DFT results

LDA gives wurtzite GaN with 4.17% Fe on the cation sublattice (zero external stress, single Ga$_{46}$Fe$_2$N$_{48}$ SQS cell, lowest-lying free (unconstrained) switching path found, 48-f.u. cell) (remark: not checked against measurements) a polarization switching barrier of 123.4 meV per formula unit. GGA-PBEsol gives Ga/Gd co-substituted wurtzite AlN with cation-site fractions of 16.7% Ga and 16.7% Gd (zero external stress, single Al$_{32}$Ga$_8$Gd$_8$N$_{48}$ SQS cell, lowest-lying free (unconstrained) switching path found, 48-f.u. cell) (remark: not checked against measurements) a polarization switching barrier of 66.1 meV per formula unit. HSE06 on r2SCAN+rVV10 geometries gives ZrO$_2$:(Y,V) in the polar Pca2₁ phase, on 3.12% and 3.12% of cation sites respectively (σ = 0, Zr$_{30}$YVO$_{64}$ SQS (one configuration), homogeneous P reversal through P4_2/nmc) (remark: not checked against measurements) a polarization switching barrier of 21.0 meV per formula unit. r2SCAN+rVV10 gives Mg/W co-substituted wurtzite GaN with cation-site fractions of 6.25% Mg and 2.08% W (fully relaxed, one Ga$_{44}$Mg$_3$WN$_{48}$ SQS, uniform switching through the layered hexagonal (P6_3/mmc) structure) (remark: not checked against measurements) a polarization switching barrier of 412.7 meV per formula unit, an energy of the switched state relative to the initial state, with the dopant sites unchanged of -3.0 meV per formula unit and a c-axis spontaneous polarization, half the polarization change on switching of 132.4 μC/cm2. r2SCAN+rVV10 predicts that polar orthorhombic (Pca21) HfO2 with Y on 6.25% of the cation sites and compensating vacancies on 1.56% of the O sites ((001) film at -3% biaxial strain, one quasi-random Hf30Y2O63 cell, uniform polarization reversal with the polar and spacer layers swapping roles) (remark: not checked against measurements) has a polarization switching barrier of 72.6 meV per formula unit, an energy of the switched state relative to the initial state, with the dopant sites unchanged of 25.3 meV per formula unit and a c-axis spontaneous polarization, half the polarization change on switching of 58.0 μC/cm2. GGA-PBEsol gives polar orthorhombic (Pca21) HfO2 with Be on 3.12% of the cation sites and compensating vacancies on 1.56% of the O sites ((001) film at +2% biaxial strain, one quasi-random Hf31BeO63 cell, uniform polarization reversal with the polar and spacer layers swapping roles) (remark: not checked against measurements) a polarization switching barrier of 26.7 meV per formula unit, an energy of the switched state relative to the initial state, with the dopant sites unchanged of 6.0 meV per formula unit and a c-axis spontaneous polarization, half the polarization change on switching of 40.8 μC/cm2. r2SCAN+rVV10 predicts that wurtzite ZnO with 25% Ca on the cation sublattice (film orientation (0001), -3% biaxial strain, single quasi-random Zn$_{36}$Ca$_{12}$O$_{48}$ supercell, lowest unconstrained path located for switching 48 formula units) (remark: not checked against measurements) has a polarization switching barrier of 52.7 meV per formula unit. r²SCAN predicts that vacancy-compensated Zn-doped Pca2₁ ZrO$_2$, Zn on 3.12% of cation sites and vacancies on 1.56% of O sites (ε = 0% (biaxial), (001) film, Zr$_{31}$ZnO$_{63}$ SQS supercell, uniform P reversal, spacer and polar layers trading places) (remark: not checked against measurements) has a polarization switching barrier of 36.0 meV per formula unit, an energy of the switched state relative to the initial state, with the dopant sites unchanged of 17.8 meV per formula unit and a c-axis spontaneous polarization, half the polarization change on switching of 47.2 μC/cm2. r2SCAN+rVV10 predicts that Sc/H co-substituted polar orthorhombic HfO$_2$, Sc at 3.12% of the cation sublattice and H at 1.56% of the anion sublattice (σ = 0, Hf$_{31}$ScO$_{63}$H SQS (one configuration), homogeneous P reversal through P4_2/nmc) (remark: not checked against measurements) has a polarization switching barrier of 82.1 meV per formula unit, an energy of the switched state relative to the initial state, with the dopant sites unchanged of 2.8 meV per formula unit and a c-axis spontaneous polarization, half the polarization change on switching of 52.6 μC/cm2. HSE06 on r2SCAN+rVV10 geometries predicts that wurtzite Al0.75Sc0.25N with Zr on 6.25% of the cation sites and compensating vacancies on 2.08% of the cation sites ((0001) film at +1% biaxial strain, one quasi-random Al32Sc12Zr3N48 cell, lowest unconstrained path found for polarization reversal in 48 formula units) (remark: not checked against measurements) has a polarization switching barrier of 44.2 meV per formula unit. GGA-PBEsol predicts that tin-doped HfO$_2$ in the polar Pca2_1 phase, Sn on 6.25% of cation sites (ε = +2% (biaxial), (111) film, Hf$_{30}$Sn$_2$O$_{64}$ SQS supercell, uniform P reversal, spacer and polar layers trading places) (remark: not checked against measurements) has a polarization switching barrier of 45.1 meV per formula unit, an energy of the switched state relative to the initial state, with the dopant sites unchanged of 0.0 meV per formula unit and a c-axis spontaneous polarization, half the polarization change on switching of 45.8 μC/cm2. r2SCAN+rVV10 predicts that HfO$_2$:(La,Ta) in the polar Pca2₁ phase, on 6.25% and 6.25% of cation sites respectively (film orientation (001), -2% biaxial strain, single quasi-random Hf$_{28}$La$_2$Ta$_2$O$_{64}$ supercell, lowest unconstrained path located for switching 32 formula units) (remark: not checked against measurements) has a polarization switching barrier of 33.5 meV per formula unit.